First-principles data

* cubic Tm₂O₃: DFT (r2SCAN) mean Bader atomic volume of thulium 12.7 Å^3, mean Bader atomic volume of oxygen 14.9 Å^3
* francium copper chloride (Fr₃Cu₂Cl₆) (I4/mmm): r²SCAN+rVV10 mean Bader atomic volume of francium 40.0 Å^3, mean Bader atomic volume of copper 13.6 Å^3, mean Bader atomic volume of chlorine 29.3 Å^3